Simulation summary

At the harmonic transition-state theory on rev-vdW-DF2 level, the reaction Mo(CH2CHCH2)Cp(CO)2* → MoCp(CO)2* + CH2CHCH2* on Mo(110) precovered with 1.1 (Cp) per nm² (1.75 nm² cell) (remark: this method missed its lab check on clean surfaces' barriers; the saddle has no imaginary mode on a rigid slab; may be too fast, as any rise to the separated fragments isn't counted) shows a log10 of the reactive sticking coefficient at 300 °C, neglecting site blocking by the layer of 0.0.
At the harmonic transition-state theory on RPBE//rev-vdW-DF2 level, the dissociation of adsorbed CH3CH(CH3)OH into adsorbed CH3CH(CH2)OH and H on Ru(0001) at an EtCp precoverage of 1.9 nm⁻² (1.59 nm² cell) (remark: any barrier to entering the layer is left out; may be too fast, as any rise to the separated fragments isn't counted) shows a log10 of the reactive sticking coefficient at 300 °C, neglecting site blocking by the layer of -20.9.